Simulation summary

formula & symmetry & system & functional & result \\
\hline
C9H3F5O2 & P-1 & - & r²SCAN+rVV10 shifted to the HSE06 gap & V$_{d}$ 12 \\
Fe$_{4}$Hf$_{5}$Ir & P4/mmm, No. 123 & - & r²SCAN+SOC & orbital magnetic moment of iridium with spins along the b axis 0.045 μB; Ir orbital moment for magnetization along the a axis 0.029 μB \\
Ca6V2N6H & R-3 & - & r2SCAN meta-GGA & magnetic moment 0.00 μB/atom \\
CuO$_{6}$P$_{2}$ & C2/c, No. 15 & at 300 K & r2SCAN meta-GGA & frequency at 90% cumulative lattice thermal conductivity 277 1/cm \\